Calculated properties

## a-Hf0.5Zr0.5O2/a-SiO2 interface with a nearby oxygen vacancy, in the amorphous Hf0.5Zr0.5O2, 1.2 Å away from interface 1
TASK results
remark: one site in one model; a metastable level in HSE06; a nearby site is lower; a lower state of another sort isn't counted; a lower structure may be missing; the same calculation in HSE06 missed its lab check
E(+2/+1) − E_V, with E_V of amorphous Hf0.5Zr0.5O2: 3.79 eV